Simulation summary

HSE06 gives C on Te's site in rhombohedral Sb2Te3 in R-3m (on the 6c site with 3 Sb neighbours at a mean 3.00 Å) a nearest-neighbor C-Sb distance (charge state -2) of 2.12 Å and a distance of the C atom from the lattice site, charge -2 of 0.83 Å.
HSE06 gives the C_Ga defect in gallium antimonide (GaSb) a nearest-neighbor C-Sb distance (charge state +1) of 2.31 Å and a distance of the C atom from the lattice site, charge +1 of 0.04 Å.
HSE06 gives the C_i defect in indium antimonide (InSb) (remark: this charge state isn't settled) a nearest-neighbor C-Sb distance (charge state +1) of 2.10 Å.